Calculations on W_Fe (site 1 of 2) in beta-iron disilicide (12.5% W) with WC yield a theoretical energy gap between occupied and unoccupied states of 0.246 eV.